Simulation summary

| crystal | symmetry | case | method | remark | result |
|---|---|---|---|---|---|
| monoclinic HfPtS$_{4}$ | P2/m | (100) in-plane biaxial strain of -2.4% | GW (G0W0@LDA) | doubtful: the step to a band edge, which was taken from another method's bands, may not hold here | theoretical band gap 1.32 eV |
| rhombohedral LiYPCl | R3m | - | PET-MAD-S 1.6+D3(BJ) (machine-learned potential) | - | average volume per atom 21.7 Å^3/atom |
| trigonal In$_{3}$GaSe$_{4}$ | P3m1 | - | PBE+D3(BJ) | doubtful: the gap is so narrow that the bands may be inverted | electron band mass 0.06 m₀ |
| orthorhombic Al$_{4}$PAs$_{2}$Sb | Pmm2 | +2.4% uniaxial strain parallel to [100] | PBEsol | - | theoretical band gap 0.70 eV |